First-principles data

HSE06+SOC predicts that holes in MgSn(PO₄)₂ (C2/m, monoclinic) has a Seebeck coefficient at 900 K (doping 1e+18 per cm³) of 790 μV/K, a Seebeck coefficient at 900 K (doping 1e+19 per cm³) of 592 μV/K, a Seebeck coefficient at 900 K (doping 1e+20 per cm³) of 393 μV/K and a Seebeck coefficient at 900 K (doping 1e+21 per cm³) of 195 μV/K. HSE06+SOC predicts that holes in CsAu₃Se₂ (P3̄m1, trigonal) has a Seebeck coefficient at 900 K (doping 1e+18 per cm³) of 639 μV/K, a Seebeck coefficient at 900 K (doping 1e+19 per cm³) of 441 μV/K, a Seebeck coefficient at 900 K (doping 1e+20 per cm³) of 250 μV/K and a Seebeck coefficient at 900 K (doping 1e+21 per cm³) of 94 μV/K. r2SCAN+SOC predicts that electrons in BaGa₄O₇ (P6₃/m, hexagonal) has a Seebeck coefficient at 900 K (doping 1e+18 per cm³) of -492 μV/K, a Seebeck coefficient at 900 K (doping 1e+19 per cm³) of -297 μV/K and a Seebeck coefficient at 900 K (doping 1e+20 per cm³) of -125 μV/K. r2SCAN+SOC predicts that electrons in ordered Ba₁.₅Ca₀.₅GeO₄ (P3̄m1, trigonal) has a Seebeck coefficient at 900 K (doping 1e+18 per cm³) of -526 μV/K, a Seebeck coefficient at 900 K (doping 1e+19 per cm³) of -330 μV/K and a Seebeck coefficient at 900 K (doping 1e+20 per cm³) of -150 μV/K. HSE06+SOC gives electrons in lithium tetrafluoroborate (P3₁21, trigonal) a Seebeck coefficient at 900 K (doping 1e+18 per cm³) of -592 μV/K, a Seebeck coefficient at 900 K (doping 1e+19 per cm³) of -395 μV/K, a Seebeck coefficient at 900 K (doping 1e+20 per cm³) of -205 μV/K and a Seebeck coefficient at 900 K (doping 1e+21 per cm³) of -62 μV/K. HSE06+SOC gives holes in Cu₂InBSe₄ (I4̄, tetragonal) a Seebeck coefficient at 900 K (doping 1e+18 per cm³) of 735 μV/K, a Seebeck coefficient at 900 K (doping 1e+19 per cm³) of 537 μV/K, a Seebeck coefficient at 900 K (doping 1e+20 per cm³) of 343 μV/K and a Seebeck coefficient at 900 K (doping 1e+21 per cm³) of 172 μV/K. HSE06+SOC predicts that electrons in NaAlGe (P4/nmm, tetragonal) has a Seebeck coefficient at 900 K (doping 1e+18 per cm³) of 53 μV/K, a Seebeck coefficient at 900 K (doping 1e+19 per cm³) of 51 μV/K, a Seebeck coefficient at 900 K (doping 1e+20 per cm³) of 38 μV/K and a Seebeck coefficient at 900 K (doping 1e+21 per cm³) of -72 μV/K. HSE06+SOC predicts that holes in chalcopyrite ZnSiAs2 (I-42d) has a Seebeck coefficient at 900 K (doping 1e+18 per cm³) of 634 μV/K, a Seebeck coefficient at 900 K (doping 1e+19 per cm³) of 438 μV/K, a Seebeck coefficient at 900 K (doping 1e+20 per cm³) of 254 μV/K and a Seebeck coefficient at 900 K (doping 1e+21 per cm³) of 114 μV/K. r2SCAN+SOC gives holes in lithium orthoantimonate (P2/c, monoclinic) a Seebeck coefficient at 900 K (doping 1e+18 per cm³) of 876 μV/K, a Seebeck coefficient at 900 K (doping 1e+19 per cm³) of 678 μV/K, a Seebeck coefficient at 900 K (doping 1e+20 per cm³) of 480 μV/K and a Seebeck coefficient at 900 K (doping 1e+21 per cm³) of 283 μV/K. r2SCAN+SOC gives electrons in bismuth copper oxytelluride (P4/nmm, tetragonal) (remark: The undoped crystal's own electrons and holes change the coefficient by 10 μV/K or more up to 10²⁰ per cm³ at 300 K, up to 10²⁰ at 600 K and up to 10²¹ at 900 K, and the second set's often at heavier doping and lower temperature too. Those values, of which some even have their sign reversed, hang on the overlap, and on giving electrons and holes the same relaxation time. r2SCAN can close a real gap. HSE06 gives these bands a gap of 0.20 eV) a Seebeck coefficient at 900 K (doping 1e+18 per cm³) of -21 μV/K, a Seebeck coefficient at 900 K (doping 1e+19 per cm³) of -24 μV/K, a Seebeck coefficient at 900 K (doping 1e+20 per cm³) of -48 μV/K and a Seebeck coefficient at 900 K (doping 1e+21 per cm³) of -94 μV/K. HSE06+SOC predicts that electrons in Ca2MgO3 (P-3m1) has a Seebeck coefficient at 900 K (doping 1e+18 per cm³) of -698 μV/K, a Seebeck coefficient at 900 K (doping 1e+19 per cm³) of -500 μV/K, a Seebeck coefficient at 900 K (doping 1e+20 per cm³) of -304 μV/K and a Seebeck coefficient at 900 K (doping 1e+21 per cm³) of -131 μV/K. r2SCAN+SOC gives holes in AgPSe (Pnma, orthorhombic) (remark: The undoped crystal's own electrons and holes change the coefficient by 10 μV/K or more up to 10²⁰ per cm³ at 300 K, up to 10²⁰ at 600 K and up to 10²¹ at 900 K, and the second set's often at heavier doping and lower temperature too. Those values, of which some even have their sign reversed, hang on the overlap, and on giving electrons and holes the same relaxation time. r2SCAN can close a real gap. HSE06 gives these bands a gap of 0.02 eV) a Seebeck coefficient at 900 K (doping 1e+18 per cm³) of -38 μV/K, a Seebeck coefficient at 900 K (doping 1e+19 per cm³) of -37 μV/K, a Seebeck coefficient at 900 K (doping 1e+20 per cm³) of -28 μV/K and a Seebeck coefficient at 900 K (doping 1e+21 per cm³) of 45 μV/K. HSE06+SOC gives electrons in InTeBr (P21/c) a Seebeck coefficient at 900 K (doping 1e+18 per cm³) of -648 μV/K, a Seebeck coefficient at 900 K (doping 1e+19 per cm³) of -450 μV/K, a Seebeck coefficient at 900 K (doping 1e+20 per cm³) of -257 μV/K and a Seebeck coefficient at 900 K (doping 1e+21 per cm³) of -94 μV/K. r2SCAN+SOC predicts that holes in BaCa₂PdO₅ (Immm, orthorhombic) (remark: The undoped crystal's own electrons and holes change the coefficient by 10 μV/K or more up to 10²⁰ per cm³ at 300 K, up to 10²¹ at 600 K and up to 10²¹ at 900 K, and the second set's often at heavier doping and lower temperature too. Those values, of which some even have their sign reversed, hang on the overlap, and on giving electrons and holes the same relaxation time. r2SCAN can close a real gap. HSE06 gives these bands a gap of 1.29 eV) has a Seebeck coefficient at 900 K (doping 1e+18 per cm³) of -134 μV/K, a Seebeck coefficient at 900 K (doping 1e+19 per cm³) of -133 μV/K, a Seebeck coefficient at 900 K (doping 1e+20 per cm³) of -128 μV/K and a Seebeck coefficient at 900 K (doping 1e+21 per cm³) of -7 μV/K. HSE06+SOC gives electrons in Y₃AsO₇ (Cmcm, orthorhombic) a Seebeck coefficient at 900 K (doping 1e+18 per cm³) of -589 μV/K, a Seebeck coefficient at 900 K (doping 1e+19 per cm³) of -392 μV/K, a Seebeck coefficient at 900 K (doping 1e+20 per cm³) of -204 μV/K and a Seebeck coefficient at 900 K (doping 1e+21 per cm³) of -68 μV/K. HSE06+SOC predicts that holes in Bi6TiO8(PO4)2 (C2) has a Seebeck coefficient at 900 K (doping 1e+18 per cm³) of 831 μV/K, a Seebeck coefficient at 900 K (doping 1e+19 per cm³) of 632 μV/K, a Seebeck coefficient at 900 K (doping 1e+20 per cm³) of 434 μV/K and a Seebeck coefficient at 900 K (doping 1e+21 per cm³) of 236 μV/K.